| formula | system | theory | remark | d_min(Ta–N) [angstrom] | max. Ta-N bond distance [angstrom] | Ta(surface)-O(adsorbate) bond distance [angstrom] |
|---|---|---|---|---|---|---|
| adsorbate-free cubic-phase TaN(100) with structural distortion | surface Ta atom (bonded to 5 N, and to O of the adsorbate; 0.6 Å below the adsorbate-free surface's top heavy atom) beside intact adsorbed iPrOH, coverage 0.65 per nm² | r2SCAN+rVV10 | the thin slab distorts; the surface is metastable, as it has a lower form | 2.21 | 2.29 | 2.22 |